ScIn2CrO6 [R3], manganese atom occupying a chromium lattice site (Mn_{Cr}), 1 of 4 replaced by DFT (PBEsol) -> total spin magnetic moment of the cell 13 μ_B, largest atomic spin magnetic moment 3.333 μ_B
LaTaN2O [Pmc2_1], neutral tantalum vacancy (V_{Ta}), simulation box of 40 atoms by optB86b-vdW -> total spin magnetic moment of the cell 4.955 μ_B, largest atomic spin magnetic moment 0.646 μ_B
In5P4As [I-4], neutral In vacancy (next to 1 As and 3 P), 30-atom cell by PBEsol+D3(BJ) (remark: doubtful: the moment doesn't fit the electron count, so bands are partly filled on this k-mesh) -> total spin magnetic moment of the cell 1.742 μ_B, largest atomic spin magnetic moment 0.196 μ_B
Li2GeF6 [P4_2/mnm], platinum atom occupying a lithium lattice site (Pt_{Li}), 1 of 8 replaced by r2SCAN+rVV10 -> total spin magnetic moment of the cell 1 μ_B, largest atomic spin magnetic moment 0.738 μ_B
Y3MoO6 [R-3], Ti substituting for Y, 16.7% Ti by rev-vdW-DF2+U -> total spin magnetic moment of the cell 7 μ_B, largest atomic spin magnetic moment 2.562 μ_B
ordered Rb0.8K0.2I [Immm], neutral hydrogen interstitial (H_{i}), simulation box of 30 atoms by r2SCAN+D4 -> total spin magnetic moment of the cell 1 μ_B, largest atomic spin magnetic moment 0.613 μ_B
ordered In0.625Al0.375P [Cm], germanium atom occupying a phosphorus lattice site (Ge_{P}) (site 1 of 8), 1 of 16 replaced by DFT-LDA (remark: doubtful: the moment doesn't fit the electron count, so bands are partly filled on this k-mesh) -> total spin magnetic moment of the cell 0.556 μ_B, largest atomic spin magnetic moment 0.109 μ_B
Ni2SiO4 [Fd-3m], silver atom occupying a nickel lattice site (Ag_{Ni}), 1 of 8 replaced by DFT (PBEsol) (remark: doubtful: the moment doesn't fit the electron count, so bands are partly filled on this k-mesh) -> total spin magnetic moment of the cell 14.42 μ_B, largest atomic spin magnetic moment 1.585 μ_B
Ta3Nb4N7 [P3m1], Bi substituting for Ta (site 3 of 3), 16.7% Bi by vdW-DF2 (remark: doubtful) -> total spin magnetic moment of the cell 0.148 μ_B, largest atomic spin magnetic moment 0.034 μ_B
stannite Ag2CdSnS4, bismuth atom occupying a sulfur lattice site (Bi_{S}), 1 of 16 replaced by HSE06 hybrid DFT (remark: doubtful) -> total spin magnetic moment of the cell 0.000 μ_B, largest atomic spin magnetic moment 0.000 μ_B
Fr2PtTe2 [Immm], neutral Pt vacancy, 35-atom cell by DFT (PBEsol) (remark: doubtful: the moment doesn't fit the electron count, so bands are partly filled on this k-mesh) -> total spin magnetic moment of the cell 1.002 μ_B, largest atomic spin magnetic moment 0.114 μ_B
RbCN5O2 [P1], barium atom occupying a rubidium lattice site (Ba_{Rb}), 1 of 4 replaced by DFT (PBEsol) (remark: doubtful: it relaxed to a cell whose proportions differ from the given one's by over 8%) -> total spin magnetic moment of the cell 1 μ_B, largest atomic spin magnetic moment 0.127 μ_B